{"formula": "Sc3Y2N5", "sg": "C2/m", "xc": "DFT (LDA)", "formation enthalpy [eV/atom]": -2.26}
{"formula": "Mn3Ir3Sn2", "sg": "P4mm", "xc": "DFT-r2SCAN", "density of states within about 0.2 eV of the Fermi energy [states/eV per atom]": 0.634, "spin polarization near the Fermi level [%]": -40.45, "max. atomic spin moment ms [μB]": 3.426}
{"formula": "orthorhombic MgGaAlO4", "sg": "Imma, no. 74", "case": "-2% biaxial strain in the (001) plane", "xc": "DFT-PBE", "remark": "doubtful", "orientationally averaged effective hole mass (harmonic average) [m_e]": 1.964}
{"formula": "Sr2AlBiO6", "sg": "Fm-3m", "xc": "DFT-r2SCAN", "remark": "doubtful", "orientationally averaged effective hole mass (harmonic average) [m_e]": 0.979}
{"formula": "monoclinic Fe3CoB4", "sg": "Pm, no. 6", "case": "-1% uniaxial strain along [001]", "xc": "DFT-r2SCAN", "lattice parameter a [Å]": 3.995, "b lattice parameter [Å]": 2.948, "unit-cell edge length c [Å]": 5.385, "mass per unit volume [g/cm3]": 7.061, "⟨dNN⟩ [Å]": 1.955, "shortest Fe–X distance (X in the first shell) [Å]": 2.105}
{"formula": "CoNiSi4", "sg": "P4/mmm", "case": "-2% uniaxial strain along [001]", "xc": "DFT-r2SCAN", "density of states within about 0.2 eV of the Fermi energy [states/eV per atom]": 0.168}
{"formula": "cubic Si5Ge3", "sg": "P-43m, no. 215", "xc": "GW (G0W0 from PBE)", "calculated Eg [eV]": 0.91}
{"formula": "monoclinic In5PAs4", "sg": "Cm, no. 8", "xc": "DFT-PBEsol", "volume [Å^3/atom]": 27.6}
{"formula": "GeBiAsTe4", "sg": "I-4m2", "xc": "DFT-PBEsol", "min. optical phonon freq. at Γ (imag. as negative) [1/cm]": -112.1}
{"formula": "YCrO3", "sg": "Pnma", "case": "+2.4% shear strain between [100] and [001]", "xc": "DFT-PBE", "remark": "not the ground state", "max. atomic spin moment ms [μB]": 2.929, "expt.": "unstrained YCrO3 (Pnma): ordered moment = 2.96 μB (for Cr, 4.2 K)"}
{"formula": "tetragonal WAlN", "sg": "P4/nmm, no. 129", "xc": "DFT-r2SCAN", "calculated Eg [eV]": 0.00}
{"formula": "HgPSeS2", "case": "freestanding sheet", "xc": "DFT-PBE", "electron affinity (EA) [eV]": 4.14}
{"formula": "hexagonal CaAl2", "sg": "P6/mmm, no. 191", "case": "started as P-3m1", "xc": "DFT (LDA)", "remark": "doubtful", "mean Fermi velocity ⟨vF⟩ [10⁵ m/s]": 7.422}
{"formula": "tetragonal PbHgSTe", "sg": "P4/mmm, no. 123", "xc": "PET-OMAD-S (machine-learned potential)", "B0 [GPa]": 50}
{"formula": "monoclinic WTiV2O8", "sg": "P2/m, no. 10", "case": "at 8 GPa", "xc": "revPBE", "total magnetic moment per atom [μ_B/atom]": 0.27}
{"formula": "MoVS4", "case": "freestanding sheet, +2% uniaxial strain in its plane, at right angles to a shortest lattice vector", "xc": "WC", "density of states within about 0.2 eV of the Fermi energy [states/eV per atom]": 0.517}